Si (silicon) (Fd-3m), decohesion at a (111) layer of interstitial copper atoms, Cu areal density 1.95 nm⁻², i.e. 1 per 4 in-plane primitive cells, uncharged cell, interlayer spacing 2.36 Å at the cut | r²SCAN+rVV10 on r²SCAN geometries (remark: not checked against measurements; may depend on the slab's thickness; less certain, as the guest may lift the face's reconstruction) | relaxed ΔW_sep per Cu atom (bulk-to-surface E_seg, negative if embrittling) -0.93 eV | change in relaxed work of separation ΔW_sep/W_sep,0 relative to the pure crystal -8.8 % | relaxed W_sep (total for the two surfaces) 3.01 J m-2